Calculated properties

ordered BaZr0.75Ti0.25O3 in P4/mmm, valence-band holes by r2SCAN with spin–orbit coupling → Seebeck coefficient S at T = 900 K and doping concentration 1e+18 cm⁻³ 849 μV K⁻¹, Seebeck coefficient S at T = 900 K and doping concentration 1e+19 cm⁻³ 650 μV K⁻¹, Seebeck coefficient S at T = 900 K and doping concentration 1e+20 cm⁻³ 452 μV K⁻¹, Seebeck coefficient S at T = 900 K and doping concentration 1e+21 cm⁻³ 255 μV K⁻¹
CaTi2O5 in Pbam, conduction-band electrons by r2SCAN with spin–orbit coupling → Seebeck coefficient S at T = 900 K and doping concentration 1e+18 cm⁻³ -782 μV K⁻¹, Seebeck coefficient S at T = 900 K and doping concentration 1e+19 cm⁻³ -584 μV K⁻¹, Seebeck coefficient S at T = 900 K and doping concentration 1e+20 cm⁻³ -385 μV K⁻¹, Seebeck coefficient S at T = 900 K and doping concentration 1e+21 cm⁻³ -184 μV K⁻¹
ordered LiTa0.25Nb0.75O3 in R3, valence-band holes by r2SCAN with spin–orbit coupling → Seebeck coefficient S at T = 900 K and doping concentration 1e+18 cm⁻³ 901 μV K⁻¹, Seebeck coefficient S at T = 900 K and doping concentration 1e+19 cm⁻³ 703 μV K⁻¹, Seebeck coefficient S at T = 900 K and doping concentration 1e+20 cm⁻³ 505 μV K⁻¹, Seebeck coefficient S at T = 900 K and doping concentration 1e+21 cm⁻³ 308 μV K⁻¹
AgAlTeSe in I2_12_12_1, conduction-band electrons by HSE06 with spin–orbit coupling → Seebeck coefficient S at T = 900 K and doping concentration 1e+18 cm⁻³ -416 μV K⁻¹, Seebeck coefficient S at T = 900 K and doping concentration 1e+19 cm⁻³ -226 μV K⁻¹, Seebeck coefficient S at T = 900 K and doping concentration 1e+20 cm⁻³ -85 μV K⁻¹
Al2SiO in I-42d, valence-band holes by HSE06 with spin–orbit coupling → Seebeck coefficient S at T = 900 K and doping concentration 1e+18 cm⁻³ 20 μV K⁻¹, Seebeck coefficient S at T = 900 K and doping concentration 1e+19 cm⁻³ 24 μV K⁻¹, Seebeck coefficient S at T = 900 K and doping concentration 1e+20 cm⁻³ 64 μV K⁻¹, Seebeck coefficient S at T = 900 K and doping concentration 1e+21 cm⁻³ 85 μV K⁻¹
SrO in Pm-3m, holes by HSE06 with spin–orbit coupling → Seebeck coefficient S at T = 900 K and doping concentration 1e+18 cm⁻³ 844 μV K⁻¹, Seebeck coefficient S at T = 900 K and doping concentration 1e+19 cm⁻³ 645 μV K⁻¹, Seebeck coefficient S at T = 900 K and doping concentration 1e+20 cm⁻³ 448 μV K⁻¹, Seebeck coefficient S at T = 900 K and doping concentration 1e+21 cm⁻³ 260 μV K⁻¹
B20 RhSn, conduction-band electrons by r2SCAN with spin–orbit coupling (remark: The undoped crystal's own electrons and holes change the coefficient by 10 μV/K or more up to 10²¹ per cm³ at 300 K, up to 10²¹ at 600 K and up to 10²¹ at 900 K, and the second set's often at heavier doping and lower temperature too. Those values, of which some even have their sign reversed, hang on the overlap, and on giving electrons and holes the same relaxation time. HSE06 gives these bands no gap) → Seebeck coefficient S at T = 900 K and doping concentration 1e+18 cm⁻³ 30 μV K⁻¹, Seebeck coefficient S at T = 900 K and doping concentration 1e+19 cm⁻³ 30 μV K⁻¹, Seebeck coefficient S at T = 900 K and doping concentration 1e+20 cm⁻³ 27 μV K⁻¹, Seebeck coefficient S at T = 900 K and doping concentration 1e+21 cm⁻³ -15 μV K⁻¹
AgCd2GaO4 in I-42m, electrons by HSE06 with spin–orbit coupling → Seebeck coefficient S at T = 900 K and doping concentration 1e+18 cm⁻³ -439 μV K⁻¹, Seebeck coefficient S at T = 900 K and doping concentration 1e+19 cm⁻³ -253 μV K⁻¹, Seebeck coefficient S at T = 900 K and doping concentration 1e+20 cm⁻³ -96 μV K⁻¹
Ba2SrF6 in Immm, conduction-band electrons by r2SCAN with spin–orbit coupling → Seebeck coefficient S at T = 900 K and doping concentration 1e+18 cm⁻³ -558 μV K⁻¹, Seebeck coefficient S at T = 900 K and doping concentration 1e+19 cm⁻³ -362 μV K⁻¹, Seebeck coefficient S at T = 900 K and doping concentration 1e+20 cm⁻³ -180 μV K⁻¹, Seebeck coefficient S at T = 900 K and doping concentration 1e+21 cm⁻³ -88 μV K⁻¹
Ga8As7N in F-43m, conduction-band electrons by r2SCAN with spin–orbit coupling (remark: The undoped crystal's own electrons and holes change the coefficient by 10 μV/K or more up to 10²⁰ per cm³ at 300 K, up to 10²⁰ at 600 K and up to 10²⁰ at 900 K, and the second set's often at heavier doping and lower temperature too. Those values, of which some even have their sign reversed, hang on the overlap, and on giving electrons and holes the same relaxation time. r2SCAN can close a real gap. HSE06 gives these bands no gap) → Seebeck coefficient S at T = 900 K and doping concentration 1e+18 cm⁻³ 6 μV K⁻¹, Seebeck coefficient S at T = 900 K and doping concentration 1e+19 cm⁻³ 3 μV K⁻¹, Seebeck coefficient S at T = 900 K and doping concentration 1e+20 cm⁻³ -26 μV K⁻¹, Seebeck coefficient S at T = 900 K and doping concentration 1e+21 cm⁻³ -37 μV K⁻¹
Ga2SiS in I-42d, conduction-band electrons by r2SCAN with spin–orbit coupling → Seebeck coefficient S at T = 900 K and doping concentration 1e+18 cm⁻³ -703 μV K⁻¹, Seebeck coefficient S at T = 900 K and doping concentration 1e+19 cm⁻³ -505 μV K⁻¹, Seebeck coefficient S at T = 900 K and doping concentration 1e+20 cm⁻³ -312 μV K⁻¹, Seebeck coefficient S at T = 900 K and doping concentration 1e+21 cm⁻³ -145 μV K⁻¹
chalcopyrite MgSnP2, conduction-band electrons by r2SCAN with spin–orbit coupling → Seebeck coefficient S at T = 900 K and doping concentration 1e+18 cm⁻³ -653 μV K⁻¹, Seebeck coefficient S at T = 900 K and doping concentration 1e+19 cm⁻³ -460 μV K⁻¹, Seebeck coefficient S at T = 900 K and doping concentration 1e+20 cm⁻³ -296 μV K⁻¹, Seebeck coefficient S at T = 900 K and doping concentration 1e+21 cm⁻³ -158 μV K⁻¹
IrSbS4 in C2/m, valence-band holes by HSE06 with spin–orbit coupling → Seebeck coefficient S at T = 900 K and doping concentration 1e+18 cm⁻³ 799 μV K⁻¹, Seebeck coefficient S at T = 900 K and doping concentration 1e+19 cm⁻³ 601 μV K⁻¹, Seebeck coefficient S at T = 900 K and doping concentration 1e+20 cm⁻³ 403 μV K⁻¹, Seebeck coefficient S at T = 900 K and doping concentration 1e+21 cm⁻³ 209 μV K⁻¹
LaAlTe2 in Pm, holes by r2SCAN with spin–orbit coupling (remark: The undoped crystal's own electrons and holes change the coefficient by 10 μV/K or more up to 10¹⁸ per cm³ at 600 K and up to 10¹⁹ at 900 K, and the second set's often at heavier doping and lower temperature too. Those values hang on the gap, and on giving electrons and holes the same relaxation time. r2SCAN usually makes a gap too narrow. HSE06 gives these bands a gap of 0.56 eV) → Seebeck coefficient S at T = 900 K and doping concentration 1e+18 cm⁻³ 150 μV K⁻¹, Seebeck coefficient S at T = 900 K and doping concentration 1e+19 cm⁻³ 301 μV K⁻¹, Seebeck coefficient S at T = 900 K and doping concentration 1e+20 cm⁻³ 183 μV K⁻¹, Seebeck coefficient S at T = 900 K and doping concentration 1e+21 cm⁻³ 98 μV K⁻¹
cubic perovskite BaTiO3, valence-band holes by HSE06 with spin–orbit coupling → Seebeck coefficient S at T = 900 K and doping concentration 1e+18 cm⁻³ 865 μV K⁻¹, Seebeck coefficient S at T = 900 K and doping concentration 1e+19 cm⁻³ 667 μV K⁻¹, Seebeck coefficient S at T = 900 K and doping concentration 1e+20 cm⁻³ 468 μV K⁻¹, Seebeck coefficient S at T = 900 K and doping concentration 1e+21 cm⁻³ 272 μV K⁻¹
ilmenite-type MgGeO3, conduction-band electrons by HSE06 with spin–orbit coupling → Seebeck coefficient S at T = 900 K and doping concentration 1e+18 cm⁻³ -503 μV K⁻¹, Seebeck coefficient S at T = 900 K and doping concentration 1e+19 cm⁻³ -307 μV K⁻¹, Seebeck coefficient S at T = 900 K and doping concentration 1e+20 cm⁻³ -132 μV K⁻¹
ordered Mg0.5Zn0.5Se0.5S0.5 in P3m1, conduction-band electrons by r2SCAN with spin–orbit coupling → Seebeck coefficient S at T = 900 K and doping concentration 1e+18 cm⁻³ -438 μV K⁻¹, Seebeck coefficient S at T = 900 K and doping concentration 1e+19 cm⁻³ -246 μV K⁻¹, Seebeck coefficient S at T = 900 K and doping concentration 1e+20 cm⁻³ -92 μV K⁻¹
CsPO2F2 in Pnma, conduction-band electrons by r2SCAN with spin–orbit coupling → Seebeck coefficient S at T = 900 K and doping concentration 1e+18 cm⁻³ -553 μV K⁻¹, Seebeck coefficient S at T = 900 K and doping concentration 1e+19 cm⁻³ -356 μV K⁻¹, Seebeck coefficient S at T = 900 K and doping concentration 1e+20 cm⁻³ -171 μV K⁻¹
Sr4ZrTi3O12 in Pmmm, holes by r2SCAN with spin–orbit coupling → Seebeck coefficient S at T = 900 K and doping concentration 1e+18 cm⁻³ 835 μV K⁻¹, Seebeck coefficient S at T = 900 K and doping concentration 1e+19 cm⁻³ 637 μV K⁻¹, Seebeck coefficient S at T = 900 K and doping concentration 1e+20 cm⁻³ 438 μV K⁻¹, Seebeck coefficient S at T = 900 K and doping concentration 1e+21 cm⁻³ 242 μV K⁻¹
CaAl2Ge2 in P-3m1, conduction-band electrons by HSE06 with spin–orbit coupling → Seebeck coefficient S at T = 900 K and doping concentration 1e+18 cm⁻³ -76 μV K⁻¹, Seebeck coefficient S at T = 900 K and doping concentration 1e+19 cm⁻³ -80 μV K⁻¹, Seebeck coefficient S at T = 900 K and doping concentration 1e+20 cm⁻³ -112 μV K⁻¹, Seebeck coefficient S at T = 900 K and doping concentration 1e+21 cm⁻³ -79 μV K⁻¹
Mg6Bi2AsN in Fm-3m, conduction-band electrons by HSE06 with spin–orbit coupling → Seebeck coefficient S at T = 900 K and doping concentration 1e+18 cm⁻³ -235 μV K⁻¹, Seebeck coefficient S at T = 900 K and doping concentration 1e+19 cm⁻³ -260 μV K⁻¹, Seebeck coefficient S at T = 900 K and doping concentration 1e+20 cm⁻³ -186 μV K⁻¹
sudovikovite (PtSe2), valence-band holes by r2SCAN with spin–orbit coupling (remark: The undoped crystal's own electrons and holes change the coefficient by 10 μV/K or more up to 10²⁰ per cm³ at 300 K, up to 10²⁰ at 600 K and up to 10²¹ at 900 K, and the second set's often at heavier doping and lower temperature too. Those values, of which some even have their sign reversed, hang on the overlap, and on giving electrons and holes the same relaxation time. r2SCAN can close a real gap. HSE06 gives these bands no gap) → Seebeck coefficient S at T = 900 K and doping concentration 1e+18 cm⁻³ -81 μV K⁻¹, Seebeck coefficient S at T = 900 K and doping concentration 1e+19 cm⁻³ -78 μV K⁻¹, Seebeck coefficient S at T = 900 K and doping concentration 1e+20 cm⁻³ -52 μV K⁻¹, Seebeck coefficient S at T = 900 K and doping concentration 1e+21 cm⁻³ 78 μV K⁻¹
Rb2ZnH4 in Pnma, valence-band holes by HSE06 with spin–orbit coupling → Seebeck coefficient S at T = 900 K and doping concentration 1e+18 cm⁻³ 778 μV K⁻¹, Seebeck coefficient S at T = 900 K and doping concentration 1e+19 cm⁻³ 580 μV K⁻¹, Seebeck coefficient S at T = 900 K and doping concentration 1e+20 cm⁻³ 382 μV K⁻¹, Seebeck coefficient S at T = 900 K and doping concentration 1e+21 cm⁻³ 185 μV K⁻¹
monoclinic CoAs2, valence-band holes by r2SCAN with spin–orbit coupling (remark: The undoped crystal's own electrons and holes change the coefficient by 10 μV/K or more up to 10¹⁸ per cm³ at 300 K, up to 10²⁰ at 600 K and up to 10²⁰ at 900 K, and the second set's often at heavier doping and lower temperature too. Those values, of which some even have their sign reversed, hang on the gap, and on giving electrons and holes the same relaxation time. r2SCAN usually makes a gap too narrow. HSE06 gives these bands a gap of 0.28 eV) → Seebeck coefficient S at T = 900 K and doping concentration 1e+18 cm⁻³ -32 μV K⁻¹, Seebeck coefficient S at T = 900 K and doping concentration 1e+19 cm⁻³ -16 μV K⁻¹, Seebeck coefficient S at T = 900 K and doping concentration 1e+20 cm⁻³ 107 μV K⁻¹, Seebeck coefficient S at T = 900 K and doping concentration 1e+21 cm⁻³ 121 μV K⁻¹
Ag2CdO4 in I4_1/amd, conduction-band electrons by HSE06 with spin–orbit coupling → Seebeck coefficient S at T = 900 K and doping concentration 1e+18 cm⁻³ -747 μV K⁻¹, Seebeck coefficient S at T = 900 K and doping concentration 1e+19 cm⁻³ -549 μV K⁻¹, Seebeck coefficient S at T = 900 K and doping concentration 1e+20 cm⁻³ -351 μV K⁻¹, Seebeck coefficient S at T = 900 K and doping concentration 1e+21 cm⁻³ -159 μV K⁻¹
ZnTa2N4 in Fd-3m, conduction-band electrons by HSE06 with spin–orbit coupling → Seebeck coefficient S at T = 900 K and doping concentration 1e+18 cm⁻³ -526 μV K⁻¹, Seebeck coefficient S at T = 900 K and doping concentration 1e+19 cm⁻³ -334 μV K⁻¹, Seebeck coefficient S at T = 900 K and doping concentration 1e+20 cm⁻³ -156 μV K⁻¹
LiSiBO4 in I-4, valence-band holes by HSE06 with spin–orbit coupling → Seebeck coefficient S at T = 900 K and doping concentration 1e+18 cm⁻³ 887 μV K⁻¹, Seebeck coefficient S at T = 900 K and doping concentration 1e+19 cm⁻³ 689 μV K⁻¹, Seebeck coefficient S at T = 900 K and doping concentration 1e+20 cm⁻³ 491 μV K⁻¹, Seebeck coefficient S at T = 900 K and doping concentration 1e+21 cm⁻³ 293 μV K⁻¹
SrTeS2 in C2/c, conduction-band electrons by HSE06 with spin–orbit coupling → Seebeck coefficient S at T = 900 K and doping concentration 1e+18 cm⁻³ -631 μV K⁻¹, Seebeck coefficient S at T = 900 K and doping concentration 1e+19 cm⁻³ -435 μV K⁻¹, Seebeck coefficient S at T = 900 K and doping concentration 1e+20 cm⁻³ -252 μV K⁻¹, Seebeck coefficient S at T = 900 K and doping concentration 1e+21 cm⁻³ -124 μV K⁻¹
ordered Cs0.5Li0.5NH2SO3 in P-1, valence-band holes by r2SCAN with spin–orbit coupling (remark: The holes are so heavy that they may hop rather than move in bands, which the calculation assumes) → Seebeck coefficient S at T = 900 K and doping concentration 1e+18 cm⁻³ 821 μV K⁻¹, Seebeck coefficient S at T = 900 K and doping concentration 1e+19 cm⁻³ 623 μV K⁻¹, Seebeck coefficient S at T = 900 K and doping concentration 1e+20 cm⁻³ 424 μV K⁻¹, Seebeck coefficient S at T = 900 K and doping concentration 1e+21 cm⁻³ 226 μV K⁻¹
δ-K3AlF6, conduction-band electrons by r2SCAN with spin–orbit coupling → Seebeck coefficient S at T = 900 K and doping concentration 1e+18 cm⁻³ -560 μV K⁻¹, Seebeck coefficient S at T = 900 K and doping concentration 1e+19 cm⁻³ -363 μV K⁻¹, Seebeck coefficient S at T = 900 K and doping concentration 1e+20 cm⁻³ -177 μV K⁻¹
RbSc(SO4)2 in P-3m1, valence-band holes by HSE06 with spin–orbit coupling → Seebeck coefficient S at T = 900 K and doping concentration 1e+18 cm⁻³ 864 μV K⁻¹, Seebeck coefficient S at T = 900 K and doping concentration 1e+19 cm⁻³ 665 μV K⁻¹, Seebeck coefficient S at T = 900 K and doping concentration 1e+20 cm⁻³ 467 μV K⁻¹, Seebeck coefficient S at T = 900 K and doping concentration 1e+21 cm⁻³ 268 μV K⁻¹
Lu2O2S in P-3m1, conduction-band electrons by HSE06 with spin–orbit coupling → Seebeck coefficient S at T = 900 K and doping concentration 1e+18 cm⁻³ -645 μV K⁻¹, Seebeck coefficient S at T = 900 K and doping concentration 1e+19 cm⁻³ -448 μV K⁻¹, Seebeck coefficient S at T = 900 K and doping concentration 1e+20 cm⁻³ -262 μV K⁻¹, Seebeck coefficient S at T = 900 K and doping concentration 1e+21 cm⁻³ -115 μV K⁻¹